Calculated properties

When Ir substituting for Mo in D019 MoCo3 (P63/mmc) (1 in 6) is calculated with r²SCAN, the DOS within ~0.4 eV of E_F is 0.807 states/eV per atom, the spin polarization near the Fermi level is -1.11 %, the net magnetic moment of the simulation cell (spin only) is 15.16 Bohr magnetons and the highest spin moment of any atom is 1.089 Bohr magnetons. We ran HSE06 on neutral Fe on the Pd site (Fe_Pd) (site 4 of 5) in Fe1 Pd14 Ta1 (P4/mmm, No. 123) (simulation box of 32 atoms) and found that its DOS within ~0.4 eV of E_F is 0.475 states/eV per atom, its spin polarization near the Fermi level is -16.47 %, its net magnetic moment of the simulation cell (spin only) is 12.55 Bohr magnetons and its highest spin moment of any atom is 3.817 Bohr magnetons. We ran BLYP on Zr substituting for Ti in Ti2In5 (P4/mbm) (1 in 8) and found that its DOS within ~0.4 eV of E_F is 0.680 states/eV per atom. We ran optPBE-vdW on C1 Ge5 Si2 (Cmm2, No. 35) and found that its DOS within ~0.4 eV of E_F is 0.107 states/eV per atom. We ran TASK on a neutral Rh vacancy in Zr3IrRh2Zn3 (P31m) (27-atom cell) and found that its DOS within ~0.4 eV of E_F is 0.665 states/eV per atom. We ran r²SCAN on As1 Nb4 P3 Rh4 (Pm, No. 6) and found that its DOS within ~0.4 eV of E_F is 0.586 states/eV per atom, its G_H is 86.02 GPa, its Hill-averaged Young's modulus is 230.1 GPa, its energy of mixing ΔE_mix (reference states: NbRhP and NbRhAs, both in space group Pnma) is 1.053 meV/atom, its VRH Poisson's ratio is 0.338 and its polycrystalline longitudinal elastic wave velocity v_l is 6.218 km s⁻¹. When neutral Al on the Zr site (Al_Zr) (site 2 of 5) in Al3 Sc1 Zr12 (P4/mmm, No. 123) (simulation box of 32 atoms) is calculated with PBEsol, the DOS within ~0.4 eV of E_F is 1.018 states/eV per atom. We ran HSE06 on Fe substituting for Rh (Fe_Rh) (4-fold site) in Rh6 Si4 Y1 (P-6m2, No. 187) (1-in-18 replacement) and found that its DOS within ~0.4 eV of E_F is 0.278 states/eV per atom.